Relaxed structures from a DFT study of these cases:
- a regular Si-Si bond with added NH near the interface of Si4O5N2 on Si(001)
- a regular Si-Si bond near the interface of Si4O5N2 on Si(001)

They can include metastable forms and reference structures, such as a clean host or a free molecule. Learned potentials proposed many of the starting structures, and made any amorphous part.

A periodic cell (H7N23O54Si154), relaxed in r2SCAN:
238
Lattice="11.5491 0 0 0 11.5491 0 -0.5436 -0.5228 28.8671" pbc="T T T"
O 10.924 7.25 0.168
Si 9.296 3.748 0.339
H 6.802 4.741 0.325
O 0.376 11.334 0.287
O 3.284 11.307 0.297
N 6.733 3.721 0.372
Si 10.279 11.386 0.49
Si 2.317 3.543 0.595
Si 4.923 11.232 0.607
O 5.125 5.993 0.745
Si 4.557 7.51 0.688
Si 9.467 7.407 0.992
Si 2.252 7.591 1.009
Si 5.2 3.39 1.093
Si 1.829 11.344 1.101
Si 9.508 1.772 1.747
O 5.53 8.09 1.859
Si 9.527 9.547 1.944
Si 1.742 5.511 1.975
Si 5.476 1.417 2.144
Si 9.241 5.418 2.1
Si 1.83 1.835 2.184
Si 5.29 5.326 2.3
Si 5.503 9.678 2.303
Si 1.789 9.424 2.374
Si 7.569 1.702 3.256
Si 11.321 1.863 3.346
Si 11.296 5.514 3.332
Si 7.346 5.601 3.45
Si 7.598 9.648 3.389
Si 11.306 9.444 3.503
Si 3.665 1.73 3.617
Si 3.452 5.638 3.621
Si 3.647 9.59 3.746
Si 7.468 3.633 4.737
Si 7.474 7.611 4.714
Si 7.571 -0.069 4.82
Si 11.337 3.693 4.817
Si 11.299 7.463 4.764
Si 11.334 11.455 4.75
Si 3.646 3.69 4.924
Si 3.616 7.576 4.942
Si 3.604 -0.081 5.056
Si 9.382 7.531 6.135
Si 1.624 -0.108 6.246
Si 9.464 -0.107 6.188
Si 1.69 3.674 6.23
Si 5.607 3.671 6.211
Si 9.39 3.689 6.154
Si 1.646 7.546 6.207
Si 5.605 7.557 6.188
Si 5.633 11.427 6.214
Si 9.394 5.622 7.533
Si 1.65 9.488 7.544
Si 9.427 9.479 7.509
Si 1.68 1.78 7.615
Si 5.595 1.766 7.591
Si 9.432 1.79 7.571
Si 1.705 5.624 7.574
Si 5.618 5.624 7.551
Si 5.588 9.485 7.551
Si 3.647 1.752 8.916
Si 7.51 1.76 8.94
Si 3.665 5.63 8.91
Si 7.509 5.627 8.944
Si 11.323 5.628 8.93
Si 3.612 9.494 8.862
Si 7.515 9.492 8.905
Si 11.32 9.495 8.927
Si 11.333 1.778 8.972
Si 3.636 7.595 10.249
Si 3.633 -0.17 10.28
Si 7.503 -0.159 10.32
Si 11.346 -0.156 10.331
Si 3.662 3.675 10.258
Si 7.502 3.681 10.277
Si 11.351 3.697 10.303
Si 7.513 7.582 10.275
Si 11.354 7.585 10.278
Si 9.415 3.645 11.626
Si 1.754 3.658 11.64
Si 5.577 3.685 11.629
Si 9.442 7.605 11.633
Si 5.564 7.66 11.604
Si 1.745 -0.171 11.694
Si 5.543 -0.162 11.66
Si 9.429 -0.152 11.695
Si 1.73 7.559 11.658
Si 5.523 5.696 12.848
Si 9.465 5.614 12.851
Si 5.549 1.757 13.019
Si 1.745 5.587 12.968
Si 1.736 1.755 13.065
Si 9.427 1.762 13.067
Si 1.792 9.461 13.086
Si 5.602 9.521 13.111
Si 9.434 9.492 13.082
Si 7.5 5.775 14.05
Si -0.223 5.438 14.254
Si 3.686 5.673 14.317
Si -0.193 1.707 14.447
Si 7.466 1.725 14.39
Si 3.664 1.81 14.445
Si -0.164 9.419 14.405
Si 3.704 9.456 14.534
Si 7.543 9.621 14.521
Si 7.321 3.859 15.296
Si -0.127 7.363 15.534
Si 7.523 7.546 15.602
Si -0.185 -0.238 15.82
Si 3.735 -0.105 15.827
Si -0.265 3.611 15.841
Si 3.61 3.806 15.755
Si 3.732 7.471 15.886
Si 7.622 -0.018 16.064
Si 9.068 3.857 16.751
Si 5.62 4.44 16.816
Si 9.487 7.082 16.781
Si 1.682 6.879 16.94
Si 1.748 0.161 17.041
Si 5.781 6.792 16.966
H 1.729 1.66 17.061
Si 1.703 4.367 17.076
Si 5.586 -0.049 17.318
N 9.294 5.425 17.418
Si 9.687 -0.041 17.492
O 8.309 2.755 17.784
O 1.371 7.848 18.242
O 5.375 10.1 18.216
N 5.663 1.333 18.441
O 6.045 3.943 18.361
N 9.789 7.628 18.421
O 10.248 1.118 18.549
O 6.297 6.958 18.523
O 9.486 10.229 18.475
Si 6.911 2.591 18.617
O 1.992 3.692 18.556
Si 9.724 5.998 18.95
Si 1.857 -0.07 19.379
Si 9.403 8.927 19.431
O 11.159 5.433 19.457
N 3.575 -0.118 19.627
O 3.429 8.655 19.569
Si 4.443 9.926 19.561
Si 1.821 8.365 19.701
Si 4.556 1.305 19.805
Si 7.16 7.043 19.897
N 1.06 1.472 19.967
Si 1.941 3.021 20.037
N 7.815 8.65 20.021
Si 10.881 1.313 20.051
O 7.422 2.309 20.119
N 8.515 5.909 20.133
N 1.203 9.978 20.087
N 3.501 2.507 20.584
O 1.383 7.085 20.686
O 7.577 -0.313 20.813
Si 0.473 5.684 20.816
O 10.385 9.012 20.776
O 5.429 9.691 20.822
O 10.61 -0.019 20.916
O 10.173 2.491 20.923
O 1.351 4.279 20.979
H 6.173 6.809 20.951
Si 7.034 9.732 21.075
Si 7.07 1.174 21.245
Si -0.096 10.185 21.203
N 5.389 1.144 21.357
Si 9.052 5.63 21.738
N 10.789 5.845 22.036
H 2.922 0.502 22.101
Si 3.9 1.593 22.087
O 8.65 4.146 22.241
Si 9.278 2.661 22.29
O 8.019 1.64 22.468
O 8.142 6.686 22.562
O 7.346 9.262 22.609
O 0.521 10.382 22.702
Si 7.264 7.804 23.314
O 5.673 7.421 23.352
O 10.19 2.442 23.6
O 3.972 2.027 23.66
H 1.347 4.703 23.715
Si 11.025 6.117 23.727
O 10.866 7.702 24.09
H 7.121 4.42 24.249
Si 1.001 10.893 24.195
N 0.918 5.392 24.318
O 3.246 8.079 24.315
O 2.508 -0.062 24.381
O 9.704 5.501 24.456
O 0.055 0.554 24.694
Si 4.725 7.494 24.661
Si 3.603 1.015 24.923
N 7.873 7.73 24.915
Si 10.462 1.656 24.985
N 7.154 4.966 25.099
N 0.9 9.473 25.143
O 4.631 6.003 25.336
Si 8.442 6.07 25.298
O 4.919 0.195 25.398
Si 10.936 8.723 25.357
O 9.805 9.874 25.432
Si 2.218 8.476 25.533
O 9.167 0.874 25.565
N 5.393 8.567 25.822
Si 1.429 5.499 25.973
Si 7.072 8.789 26.024
N 7.269 10.504 26.013
O 10.897 2.75 26.08
Si 5.782 5.127 26.097
O 3.105 1.923 26.165
O 1.848 7.044 26.194
Si 8.896 10.972 26.227
O 2.603 4.463 26.423
Si 5.904 -0.174 26.647
N 5.229 3.601 26.666
O 10.918 7.888 26.738
O 2.981 9.321 26.666
N 8.916 6.122 26.929
Si 3.535 3.254 27.023
N 0.073 5.228 27.012
Si 4.468 9.011 27.187
O 6.382 1.191 27.364
Si -0.293 3.59 27.407
O 6.34 5.935 27.417
Si 10.507 6.473 27.43
O 7.457 8.334 27.539
Si 6.466 2.776 27.606
O 8.044 3.195 27.662
O 9.215 10.982 27.819
Si 7.661 6.756 27.928
N 5.1 10.451 27.887
O 0.969 2.816 28.054
O 4.4 7.774 28.207
H 1.216 7.336 28.514
O 10.246 3.601 28.655
N 3.377 2.982 28.755

A periodic cell (H7N23O54Si154, charge +2), relaxed in r2SCAN:
238
Lattice="11.5491 0 0 0 11.5491 0 -0.5436 -0.5228 28.8671" pbc="T T T"
H 4.712 2.26 0.023
O 10.919 7.191 0.174
O 5.118 5.833 0.327
O 0.464 11.348 0.264
N 5.526 2.724 0.442
O 3.409 11.367 0.363
Si 9.246 3.816 0.54
Si 10.365 11.41 0.46
Si 4.602 7.367 0.595
Si 5.054 11.162 0.616
Si 1.931 3.628 0.686
Si 4.695 4.345 0.809
Si 9.472 7.449 0.989
Si 2.296 7.547 1
Si 1.909 11.356 1.095
Si 9.694 1.801 1.778
O 5.621 7.892 1.754
Si 5.742 1.545 1.904
Si 9.609 9.576 1.937
Si 1.583 5.583 2.068
Si 1.897 1.843 2.207
Si 9.271 5.512 2.203
Si 1.867 9.414 2.34
Si 5.596 9.482 2.251
Si 5.228 4.936 2.971
Si 7.728 1.756 3.229
Si 3.88 1.822 3.434
Si 11.438 1.876 3.418
Si 7.662 9.598 3.364
Si 11.252 5.609 3.495
Si 11.387 9.471 3.494
Si 7.424 5.551 3.634
Si 3.309 5.796 3.678
Si 3.743 9.554 3.69
Si 7.618 -0.077 4.762
Si 11.417 -0.086 4.766
Si 7.518 7.629 4.779
Si 3.765 -0.031 4.905
Si 7.644 3.579 4.856
Si 3.853 3.7 4.867
Si 11.432 3.721 4.864
Si 11.335 7.557 4.851
Si 3.645 7.654 5.045
Si 1.774 -0.052 6.162
Si 5.709 -0.1 6.187
Si 9.516 -0.097 6.163
Si 1.815 3.755 6.21
Si 5.657 7.578 6.242
Si 9.421 7.562 6.202
Si 5.744 3.675 6.267
Si 9.535 3.68 6.257
Si 1.678 7.622 6.284
Si 9.459 9.523 7.534
Si 1.804 1.816 7.567
Si 5.665 1.757 7.61
Si 9.511 1.762 7.605
Si 5.688 5.641 7.588
Si 9.467 5.642 7.58
Si 1.79 5.672 7.599
Si 5.637 9.528 7.567
Si 1.732 9.585 7.553
Si 3.718 1.767 8.93
Si 3.734 5.651 8.942
Si 3.67 9.53 8.886
Si 7.556 9.525 8.931
Si -0.169 9.552 8.919
Si -0.112 1.791 8.951
Si 7.577 1.765 8.96
Si -0.151 5.644 8.953
Si 7.574 5.643 8.979
Si -0.136 -0.124 10.343
Si 3.68 -0.145 10.304
Si -0.138 3.7 10.303
Si 3.713 3.688 10.274
Si 7.55 3.689 10.292
Si -0.13 7.625 10.268
Si 3.691 7.623 10.265
Si 7.559 7.607 10.292
Si 7.546 -0.139 10.35
Si 9.467 3.649 11.626
Si 5.623 3.695 11.643
Si 9.498 7.629 11.628
Si 5.61 7.679 11.623
Si 1.793 -0.155 11.715
Si 5.583 -0.141 11.682
Si 9.482 -0.125 11.7
Si 1.798 3.665 11.651
Si 1.778 7.579 11.665
Si 9.506 5.628 12.838
Si 5.555 5.708 12.856
Si 5.577 1.772 13.035
Si 1.772 5.599 12.968
Si 1.764 1.768 13.083
Si 9.46 1.778 13.08
Si 1.827 9.474 13.097
Si 5.632 9.539 13.125
Si 9.474 9.513 13.081
Si 7.538 5.781 14.043
Si -0.199 5.44 14.255
Si 3.707 5.681 14.316
Si 7.491 1.731 14.397
Si -0.133 9.425 14.409
Si -0.169 1.713 14.461
Si 3.689 1.823 14.457
Si 3.73 9.47 14.543
Si 7.573 9.64 14.52
Si 7.332 3.865 15.291
Si -0.12 7.366 15.53
Si 7.534 7.558 15.585
Si -0.179 -0.238 15.823
Si 3.742 -0.092 15.833
Si 3.619 3.818 15.76
Si -0.258 3.617 15.851
Si 3.734 7.48 15.878
Si 7.62 -0.007 16.074
Si 9.064 3.852 16.758
Si 5.63 4.449 16.811
Si 9.485 7.09 16.772
Si 5.777 6.804 16.937
Si 1.684 6.877 16.934
Si 1.751 0.179 17.037
H 1.734 1.678 17.044
Si 1.708 4.373 17.084
Si 5.575 -0.037 17.339
N 9.279 5.432 17.394
Si 9.674 -0.049 17.485
O 8.3 2.763 17.801
O 1.352 7.841 18.229
O 5.351 10.111 18.227
O 6.043 3.955 18.358
N 9.754 7.631 18.416
O 10.24 1.104 18.537
N 5.639 1.343 18.462
O 6.26 6.99 18.496
O 9.442 10.229 18.47
Si 6.897 2.597 18.632
O 1.99 3.707 18.566
Si 9.68 5.999 18.934
Si 1.835 -0.058 19.372
O 11.111 5.427 19.441
Si 9.361 8.927 19.427
N 3.548 -0.109 19.643
O 3.394 8.659 19.564
Si 4.408 9.93 19.565
Si 1.786 8.367 19.688
Si 4.526 1.315 19.828
Si 7.108 7.048 19.875
Si 10.861 1.31 20.041
N 1.036 1.481 19.96
Si 1.909 3.034 20.046
N 7.778 8.644 20.03
N 1.165 9.984 20.05
O 7.394 2.296 20.136
N 8.446 5.895 20.094
N 3.465 2.52 20.61
O 1.322 7.095 20.678
O 7.532 -0.331 20.843
Si 0.415 5.693 20.802
O 10.347 9.015 20.767
O 5.383 9.682 20.831
O 10.598 -0.011 20.931
O 10.132 2.492 20.887
H 6.114 6.81 20.923
O 1.294 4.289 20.982
Si 6.985 9.714 21.086
Si -0.121 10.177 21.175
Si 7.03 1.161 21.262
N 5.349 1.154 21.389
Si 8.968 5.603 21.692
N 10.693 5.857 21.995
H 2.876 0.519 22.13
Si 3.856 1.609 22.11
Si 9.237 2.646 22.25
O 8.592 4.121 22.214
O 7.992 1.619 22.479
O 8.06 6.636 22.548
O 7.258 9.215 22.623
O 0.533 10.317 22.669
Si 7.185 7.748 23.3
O 5.606 7.318 23.374
O 10.175 2.426 23.545
O 3.902 2.03 23.704
H 1.185 4.715 23.669
Si 10.884 6.135 23.676
O 10.73 7.705 24.086
N 0.787 5.445 24.246
Si 0.989 10.83 24.153
O 2.49 -0.116 24.409
H 7.029 4.305 24.392
O 9.602 5.473 24.448
O 3.207 7.999 24.355
O 0.029 0.491 24.614
Si 4.689 7.428 24.695
Si 3.55 0.99 24.939
Si 10.473 1.619 24.902
N 7.793 7.673 24.909
N 0.867 9.422 25.121
N 7.098 4.845 25.246
Si 8.355 6.028 25.316
Si 10.892 8.706 25.348
O 4.895 0.222 25.42
O 4.602 5.961 25.444
O 9.781 9.868 25.436
Si 2.171 8.43 25.546
O 9.188 0.89 25.578
N 5.361 8.563 25.807
Si 1.271 5.497 25.882
O 11.024 2.715 25.954
Si 7.046 8.776 26.006
N 7.276 10.496 25.987
O 2.427 4.389 26.133
O 3.036 1.858 26.24
Si 5.732 5.091 26.238
O 1.765 7.001 26.212
Si 8.899 10.981 26.218
Si 5.934 -0.173 26.605
O 10.887 7.886 26.747
O 2.933 9.296 26.676
Si 3.284 3.309 26.943
N 5.03 3.624 26.933
N 8.864 6.153 26.933
N -0.031 5.185 26.991
Si 4.44 9.023 27.158
O 6.51 1.215 27.259
Si 10.982 3.576 27.302
Si 10.454 6.474 27.419
O 6.316 5.979 27.472
O 7.425 8.364 27.541
O 9.237 10.997 27.817
Si 6.045 2.6 27.909
Si 7.64 6.793 27.943
N 5.12 10.457 27.854
O 9.563 3.603 28.067
O 4.359 7.814 28.219
O 0.334 2.763 28.38
H 1.23 7.237 28.507
O 7.194 3.34 28.736
N 2.835 3.386 28.653

A periodic cell (H7N23O54Si154, charge +1, net moment 1 μB), relaxed in r2SCAN:
238
Lattice="11.5491 0 0 0 11.5491 0 -0.5436 -0.5228 28.8671" pbc="T T T"
O 4.912 6.019 0.005
O 10.876 7.256 0.131
O 3.307 11.334 0.345
Si 5.141 4.449 0.408
O 0.397 11.355 0.359
Si 9.315 3.823 0.536
Si 4.528 7.492 0.497
Si 4.952 11.323 0.523
Si 10.299 11.411 0.537
H 6.492 1.383 0.582
Si 2.253 3.567 0.591
Si 9.43 7.415 0.963
Si 2.269 7.551 1.031
N 5.613 1.27 1.081
Si 1.862 11.342 1.152
O 5.593 7.998 1.63
Si 9.604 1.796 1.868
Si 1.821 5.479 2.048
Si 9.549 9.533 1.969
Si 1.927 1.842 2.235
Si 9.36 5.483 2.221
Si 5.545 9.581 2.185
Si 1.826 9.386 2.387
Si 5.667 2.088 2.624
Si 5.541 4.496 2.638
Si 11.432 1.851 3.426
Si 11.404 5.51 3.428
Si 7.596 9.575 3.376
Si 7.782 1.752 3.531
Si 11.344 9.417 3.517
Si 3.614 5.417 3.615
Si 7.479 5.468 3.571
Si 3.736 9.452 3.697
Si 3.686 1.715 3.768
Si 7.509 7.547 4.738
Si 11.374 7.453 4.82
Si 11.397 11.409 4.793
Si 11.408 3.676 4.911
Si 3.735 7.426 4.893
Si 7.629 11.38 4.869
Si 7.666 3.62 4.992
Si 3.694 11.331 5.044
Si 3.636 3.623 5.105
Si 1.756 7.474 6.197
Si 5.66 7.502 6.223
Si 9.434 7.481 6.161
Si 9.525 11.367 6.231
Si 5.671 3.631 6.294
Si 9.543 3.662 6.346
Si 1.711 11.365 6.253
Si 5.691 11.37 6.251
Si 1.705 3.637 6.375
Si 9.489 9.416 7.55
Si 5.644 1.708 7.635
Si 9.502 1.702 7.645
Si 1.751 5.608 7.648
Si 5.668 5.589 7.61
Si 9.481 5.621 7.631
Si 1.735 9.415 7.552
Si 5.642 9.432 7.583
Si 1.732 1.689 7.662
Si -0.156 9.43 8.94
Si 7.566 9.446 8.933
Si 3.67 9.452 8.894
Si -0.155 1.692 9.028
Si 3.696 1.703 8.953
Si 7.559 1.708 8.977
Si -0.161 5.624 9.014
Si 3.716 5.604 8.96
Si 7.562 5.6 8.991
Si -0.149 3.647 10.319
Si 3.698 3.637 10.281
Si 7.541 3.641 10.296
Si -0.141 7.566 10.342
Si 3.679 7.565 10.289
Si 7.553 7.551 10.314
Si 3.674 11.335 10.311
Si 7.543 11.342 10.347
Si -0.148 11.317 10.366
Si 9.456 3.606 11.634
Si 5.613 3.652 11.643
Si 5.602 7.637 11.637
Si 1.787 -0.212 11.725
Si 5.581 -0.196 11.682
Si 9.469 -0.197 11.71
Si 1.79 3.623 11.661
Si 1.778 7.539 11.703
Si 9.477 7.585 11.666
Si 9.495 5.58 12.851
Si 5.545 5.663 12.856
Si 5.573 1.729 13.028
Si 1.772 5.555 12.979
Si 1.761 1.724 13.078
Si 9.457 1.727 13.068
Si 1.826 9.435 13.12
Si 5.627 9.498 13.134
Si 9.457 9.467 13.108
Si 7.527 5.749 14.047
Si -0.203 5.412 14.259
Si 3.705 5.647 14.324
Si 7.49 1.699 14.391
Si -0.142 9.401 14.422
Si -0.174 1.685 14.454
Si 3.685 1.788 14.453
Si 7.562 9.61 14.537
Si 3.729 9.442 14.556
Si 7.325 3.834 15.285
Si -0.12 7.34 15.53
Si 7.526 7.528 15.586
Si -0.176 -0.253 15.821
Si 3.742 -0.117 15.835
Si -0.26 3.593 15.84
Si 3.614 3.784 15.758
Si 3.735 7.453 15.88
Si 7.625 -0.028 16.069
Si 9.064 3.841 16.75
Si 5.622 4.431 16.802
Si 9.483 7.066 16.767
Si 5.775 6.783 16.944
Si 1.683 6.866 16.936
Si 1.75 0.168 17.036
H 1.735 1.667 17.029
Si 1.7 4.361 17.069
Si 5.585 -0.05 17.326
N 9.277 5.413 17.399
Si 9.684 -0.043 17.481
O 8.299 2.748 17.779
O 1.367 7.848 18.22
O 5.364 10.103 18.219
O 6.042 3.954 18.348
N 5.65 1.343 18.43
N 9.762 7.621 18.4
O 10.236 1.124 18.524
O 1.969 3.699 18.549
O 6.263 6.972 18.497
O 9.477 10.224 18.451
Si 6.898 2.598 18.613
Si 9.683 5.994 18.938
Si 1.836 -0.057 19.37
O 11.119 5.427 19.433
Si 9.375 8.924 19.408
N 3.554 -0.108 19.61
O 3.407 8.663 19.565
Si 4.421 9.934 19.559
Si 1.797 8.372 19.684
Si 4.532 1.319 19.787
Si 7.116 7.061 19.876
Si 10.852 1.322 20.036
N 1.031 1.481 19.957
Si 1.907 3.033 20.031
N 7.783 8.664 19.992
N 1.172 9.986 20.047
O 7.397 2.335 20.117
N 8.457 5.915 20.102
N 3.472 2.524 20.556
O 1.342 7.094 20.663
O 10.358 9.009 20.747
O 7.547 -0.287 20.764
Si 0.424 5.699 20.796
O 5.407 9.705 20.818
O 10.57 -0.019 20.883
O 10.136 2.499 20.901
H 6.121 6.835 20.923
O 1.302 4.291 20.966
Si 7.016 9.758 21.046
Si 7.037 1.189 21.231
Si -0.129 10.188 21.161
N 5.358 1.161 21.34
Si 8.985 5.65 21.71
N 10.716 5.894 21.986
H 2.896 0.516 22.065
Si 3.863 1.616 22.056
O 8.601 4.162 22.213
Si 9.233 2.678 22.264
O 7.985 1.646 22.456
O 8.082 6.716 22.533
O 7.354 9.313 22.58
O 0.502 10.387 22.646
O 5.631 7.507 23.292
Si 7.228 7.858 23.286
O 3.905 2.068 23.62
O 10.142 2.47 23.574
H 1.218 4.806 23.673
Si 10.922 6.224 23.664
O 10.721 7.803 24.024
Si 0.965 10.904 24.134
H 7.105 4.425 24.213
N 0.832 5.553 24.238
O 2.481 -0.071 24.318
O 3.19 8.142 24.257
O 9.637 5.566 24.419
O 0.02 0.569 24.616
Si 4.678 7.579 24.596
Si 3.547 1.032 24.861
Si 10.461 1.688 24.947
N 7.812 7.789 24.896
N 7.097 5 25.043
N 0.825 9.497 25.087
O 4.901 0.289 25.348
O 4.57 6.084 25.254
Si 8.37 6.121 25.262
Si 10.86 8.773 25.324
Si 2.161 8.532 25.474
O 9.752 9.935 25.475
O 9.191 0.952 25.638
N 5.348 8.661 25.755
Si 1.328 5.591 25.885
O 10.982 2.801 25.985
Si 5.705 5.186 26.006
Si 7.026 8.871 26.01
N 7.248 10.603 26.045
O 2.978 1.915 26.093
O 2.442 4.458 26.17
O 1.818 7.106 26.177
Si 8.878 11.047 26.278
O 2.916 9.465 26.543
Si 5.876 -0.037 26.617
N 5.07 3.687 26.564
O 10.872 7.9 26.684
Si 3.365 3.313 26.836
N 8.858 6.156 26.892
N 0.028 5.262 26.982
Si 4.392 9.149 27.078
Si -0.365 3.625 27.349
O 6.292 6.028 27.29
O 6.297 1.352 27.358
Si 10.448 6.497 27.389
O 7.413 8.384 27.523
Si 6.051 2.904 27.827
N 5.051 10.549 27.8
Si 7.602 6.791 27.879
O 9.211 11.042 27.878
O 4.238 7.976 28.145
O 0.724 2.778 28.19
O 7.528 3.346 28.339
O 9.967 3.669 28.39
N 3.187 3.182 28.58
H 1.154 7.222 28.556

A periodic cell (H7N23O54Si154), relaxed in r2SCAN:
238
Lattice="11.5491 0 0 0 11.5491 0 -0.5436 -0.5228 28.8671" pbc="T T T"
O 10.898 7.269 0.157
O 3.173 11.471 0.155
O 0.331 11.411 0.317
Si 4.795 11.329 0.384
Si 10.237 11.42 0.527
H 6.417 1.286 0.647
Si 9.275 3.838 0.562
Si 5.185 3.185 0.692
Si 2.197 3.578 0.659
Si 4.688 7.591 0.707
O 5.301 6.067 0.769
N 5.457 1.384 0.995
Si 9.449 7.451 0.99
Si 2.361 7.581 1.026
Si 1.797 11.395 1.091
O 5.618 8.401 1.743
Si 9.547 1.803 1.854
Si 1.801 5.536 2.031
Si 9.542 9.57 1.982
Si 5.458 5.117 2.132
Si 9.354 5.516 2.219
Si 1.871 1.847 2.255
Si 1.843 9.445 2.338
Si 5.524 10.018 2.318
Si 5.628 0.949 2.814
Si 11.375 1.872 3.436
Si 11.393 5.563 3.421
Si 7.613 9.651 3.408
Si 7.707 1.761 3.484
Si 3.624 5.547 3.55
Si 7.403 5.556 3.473
Si 11.363 9.462 3.491
Si 3.673 1.798 3.748
Si 3.692 9.612 3.723
Si 7.506 7.608 4.708
Si 11.364 7.509 4.806
Si 11.379 11.441 4.797
Si 7.556 3.68 4.871
Si 11.386 3.721 4.882
Si 3.707 7.549 4.856
Si 7.67 11.436 4.915
Si 3.679 3.735 5.019
Si 3.612 11.454 5.1
Si 9.419 7.527 6.146
Si 1.745 7.54 6.185
Si 5.644 7.563 6.185
Si 5.669 11.428 6.232
Si 1.726 3.708 6.303
Si 5.653 3.688 6.279
Si 9.468 3.721 6.253
Si 1.654 11.433 6.304
Si 9.54 11.415 6.274
Si 5.633 1.76 7.62
Si 9.486 1.788 7.621
Si 1.741 5.659 7.617
Si 5.653 5.652 7.585
Si 9.454 5.656 7.594
Si 9.476 9.45 7.557
Si 1.707 9.465 7.562
Si 5.623 9.484 7.563
Si 1.717 1.786 7.651
Si 3.684 1.756 8.942
Si 3.703 5.647 8.942
Si 3.655 9.496 8.885
Si 7.546 9.49 8.924
Si 7.547 1.76 8.965
Si 11.378 1.784 9.014
Si 7.545 5.646 8.973
Si 11.371 5.658 8.983
Si 11.376 9.467 8.951
Si -0.165 -0.167 10.344
Si 3.663 -0.168 10.299
Si 7.532 -0.16 10.336
Si -0.165 3.709 10.331
Si 3.69 3.684 10.276
Si 7.528 3.689 10.29
Si -0.157 7.593 10.335
Si 3.667 7.606 10.28
Si 7.538 7.593 10.306
Si 5.603 3.691 11.642
Si 9.438 3.652 11.637
Si 5.589 7.667 11.631
Si 1.774 -0.171 11.71
Si 5.569 -0.159 11.674
Si 9.46 -0.155 11.702
Si 1.783 3.664 11.66
Si 1.766 7.566 11.694
Si 9.464 7.615 11.66
Si 9.479 5.618 12.862
Si 5.54 5.699 12.862
Si 5.566 1.761 13.026
Si 1.767 5.589 12.987
Si 1.753 1.758 13.076
Si 9.445 1.765 13.068
Si 1.814 9.469 13.107
Si 5.619 9.53 13.128
Si 9.45 9.501 13.099
Si 7.515 5.777 14.058
Si -0.211 5.44 14.259
Si 3.702 5.674 14.329
Si -0.181 1.711 14.449
Si 7.481 1.726 14.391
Si -0.148 9.426 14.414
Si 3.68 1.814 14.45
Si 3.72 9.464 14.548
Si 7.557 9.631 14.531
Si 7.322 3.858 15.296
Si -0.125 7.368 15.532
Si 7.523 7.554 15.6
Si -0.184 -0.232 15.821
Si 3.739 -0.097 15.831
Si -0.265 3.614 15.84
Si 3.614 3.807 15.762
Si 3.733 7.477 15.887
Si 7.622 -0.011 16.067
Si 9.066 3.858 16.75
Si 5.621 4.445 16.814
Si 9.484 7.087 16.771
Si 1.681 6.88 16.933
Si 1.748 0.178 17.033
Si 5.773 6.797 16.953
H 1.733 1.677 17.052
Si 1.697 4.375 17.065
Si 5.585 -0.042 17.319
N 9.288 5.43 17.403
Si 9.678 -0.038 17.483
O 8.307 2.765 17.791
O 1.361 7.843 18.234
O 5.367 10.109 18.219
N 5.655 1.345 18.436
O 6.043 3.956 18.363
N 9.772 7.632 18.413
O 10.236 1.12 18.539
O 6.27 6.974 18.512
O 9.469 10.234 18.467
Si 6.905 2.602 18.617
O 1.967 3.71 18.55
Si 9.701 6.003 18.938
Si 1.841 -0.058 19.364
O 11.133 5.437 19.448
Si 9.38 8.93 19.419
N 3.558 -0.108 19.616
O 3.41 8.663 19.564
Si 4.424 9.934 19.555
Si 1.802 8.37 19.69
Si 4.538 1.317 19.789
Si 7.133 7.051 19.883
Si 10.861 1.318 20.041
N 1.039 1.481 19.958
Si 1.912 3.034 20.025
N 7.792 8.656 20.011
O 7.406 2.317 20.121
N 8.479 5.908 20.107
N 1.18 9.986 20.056
N 3.477 2.525 20.555
O 1.352 7.096 20.681
O 7.547 -0.305 20.802
Si 0.441 5.695 20.81
O 10.363 9.014 20.762
O 5.404 9.697 20.82
O 10.591 -0.014 20.908
O 10.145 2.494 20.907
H 6.144 6.817 20.934
O 1.317 4.287 20.974
Si 7.01 9.739 21.064
Si 7.04 1.18 21.24
Si -0.115 10.186 21.174
N 5.359 1.163 21.349
Si 9.008 5.629 21.711
N 10.737 5.861 22.013
H 2.896 0.519 22.073
Si 3.861 1.621 22.055
O 8.612 4.145 22.219
Si 9.243 2.663 22.269
O 7.99 1.638 22.466
O 8.103 6.686 22.536
O 7.32 9.268 22.598
O 0.521 10.362 22.664
O 5.642 7.408 23.309
Si 7.231 7.805 23.29
O 3.885 2.087 23.619
O 10.159 2.446 23.576
H 1.178 4.647 23.722
Si 10.944 6.147 23.701
O 10.791 7.727 24.078
Si 0.988 10.88 24.151
O 2.495 -0.072 24.343
H 7.069 4.397 24.283
N 0.837 5.423 24.275
O 3.207 8.072 24.272
O 9.635 5.514 24.441
O 0.034 0.541 24.625
Si 4.691 7.496 24.612
Si 3.561 1.042 24.863
Si 10.472 1.659 24.949
N 7.837 7.736 24.89
N 7.102 4.949 25.129
N 0.865 9.472 25.108
O 4.93 0.286 25.286
O 4.578 6.016 25.306
Si 8.38 6.077 25.297
Si 10.897 8.741 25.349
Si 2.177 8.467 25.488
O 9.785 9.905 25.461
O 9.196 0.914 25.615
N 5.372 8.589 25.747
Si 1.318 5.519 25.927
O 10.998 2.765 25.991
Si 7.048 8.815 25.99
N 7.261 10.538 25.971
O 3.04 1.911 26.126
Si 5.717 5.156 26.106
O 1.781 7.045 26.153
O 2.45 4.438 26.344
Si 8.88 11.006 26.252
Si 5.903 -0.097 26.537
O 2.946 9.312 26.613
N 5.079 3.68 26.712
O 10.881 7.904 26.727
N 8.857 6.152 26.926
Si 3.39 3.277 26.962
N -0.01 5.24 26.996
Si 4.446 9.024 27.104
O 6.436 1.279 27.238
Si -0.403 3.604 27.357
O 6.279 6.016 27.376
Si 10.448 6.498 27.42
O 7.418 8.373 27.515
N 5.031 10.521 27.73
Si 6.083 2.776 27.819
Si 7.605 6.79 27.924
O 9.15 11.011 27.857
O 4.37 7.803 28.146
O 0.72 2.829 28.212
O 9.892 3.586 28.342
O 7.441 3.421 28.41
H 1.295 7.246 28.526
N 3.184 3.004 28.689
